DFT results

In$_2$Al$_5$N$_4$As$_3$ (Cm) / DFT-r2SCAN / lowest optical phonon at the zone centre (negative if imaginary): 58.10 cm⁻¹
BaPdAgGa (R3m) / DFT-HSE06 / lowest optical phonon at the zone centre (negative if imaginary): 52.66 cm⁻¹
In$_4$P$_3$Sb (R3m), with the lattice vectors of In$_4$As$_3$Sb / PET-MAD-S 1.6 (machine-learned potential) / lowest optical phonon at the zone centre (negative if imaginary): 38.54 cm⁻¹
Tl$_2$PbI$_4$ (C2/m) / DFT-PBEsol / lowest optical phonon at the zone centre (negative if imaginary): 21.77 cm⁻¹ / mean electronic relative permittivity: 6.772 / long-wavelength refractive index (mean over directions): 2.602
Cs$_2$CaCdSb$_2$ (P-4m2) / PET-OMAD-S (machine-learned potential) / lowest optical phonon at the zone centre (negative if imaginary): 47.13 cm⁻¹ / mean lattice thermal conductivity at 300 K: 0.965 W/(m K) / lattice thermal conductivity across the c axis at 300 K: 1.177 W/(m K) / lattice thermal conductivity along the c axis at 300 K: 0.540 W/(m K) / mean lattice thermal conductivity at 300 K with a single isotope of each element: 0.968 W/(m K)
HfCl3Br (Pmn21) / rVV10 / lowest optical phonon at the zone centre (negative if imaginary): 33.77 cm⁻¹
LiScAuGa (F-43m) / PET-MAD-S 1.6 (machine-learned potential) / lowest optical phonon at the zone centre (negative if imaginary): 131.9 cm⁻¹
Ba$_2$LaBiO$_6$ (C2/m), uniaxially strained by -4.5% along [010] / PET-OMAD-S+D3(BJ) (machine-learned potential) / lowest optical phonon at the zone centre (negative if imaginary): 43.00 cm⁻¹
CaZn$_3$Al (I4mm), at a pressure of 2 GPa / DFT-PBEsol / lowest optical phonon at the zone centre (negative if imaginary): 74.26 cm⁻¹
Lu$_2$MnCo$_2$ (Immm) / DFT-r2SCAN (remark: doubtful) / lowest optical phonon at the zone centre (negative if imaginary): 83.57 cm⁻¹
SnGe (P3m1), +1.5% biaxial strain in the (11-20) plane / DFT-PBEsol / lowest optical phonon at the zone centre (negative if imaginary): 34.43 cm⁻¹
Ca$_2$Pd$_3$In (R-3m) / DFT-PBEsol / lowest optical phonon at the zone centre (negative if imaginary): 76.56 cm⁻¹
BiTeF (P6$_3$mc), -1% (0001) biaxial strain / DFT-PBEsol / lowest optical phonon at the zone centre (negative if imaginary): 11.77 cm⁻¹ / mean electronic relative permittivity: 9.441 / long-wavelength refractive index (mean over directions): 3.073
hexagonal close-packed Ti, uniaxially strained by +0.5% along [11-20] / DFT (LDA) / lowest optical phonon at the zone centre (negative if imaginary): 100.3 cm⁻¹
InGa$_4$As$_2$Sb$_3$ (Imm2), +1% (001) biaxial strain / DFT-PBEsol / lowest optical phonon at the zone centre (negative if imaginary): 40.90 cm⁻¹
FeC$_2$N$_2$S$_2$ (C2/m), uniaxially strained by +1.5% along [100] / r2SCAN+rVV10 (remark: not the ground state) / lowest optical phonon at the zone centre (negative if imaginary): 125.5 cm⁻¹
Ba2Cd2Au4LiZn (C222) / PET-MAD-S 1.6 (machine-learned potential) / lowest optical phonon at the zone centre (negative if imaginary): 37.94 cm⁻¹
PbGaAlSe$_4$ (P4/nbm) / DFT-PBEsol / lowest optical phonon at the zone centre (negative if imaginary): 23.16 cm⁻¹ / mean electronic relative permittivity: 9.670 / long-wavelength refractive index (mean over directions): 3.110
LaPdCu4 (Cmmm) / DFT-r2SCAN / lowest optical phonon at the zone centre (negative if imaginary): 56.08 cm⁻¹
SrYAgTe$_3$ (Cmcm), with the lattice vectors of BaYAgTe$_3$ / DFT-PBEsol / lowest optical phonon at the zone centre (negative if imaginary): 31.70 cm⁻¹
SiC (P3m1), uniaxially strained by -1.5% along [11-20] / DFT-HSE06 / lowest optical phonon at the zone centre (negative if imaginary): 169.5 cm⁻¹
K$_3$Cu$_3$P$_2$ (R-3m), at a pressure of 4 GPa / PET-OMat-S+D3(BJ) (machine-learned potential) / lowest optical phonon at the zone centre (negative if imaginary): 97.24 cm⁻¹
In$_6$BP$_4$As$_3$ (R3m) / PET-OMat-S (machine-learned potential) / lowest optical phonon at the zone centre (negative if imaginary): 28.24 cm⁻¹
Fr$_2$AgScBr$_2$Cl$_4$ (I4/mmm) / DFT-PBEsol / lowest optical phonon at the zone centre (negative if imaginary): 27.37 cm⁻¹ / mean electronic relative permittivity: 3.884 / long-wavelength refractive index (mean over directions): 1.971 / birefringence (extraordinary less ordinary index): 0.080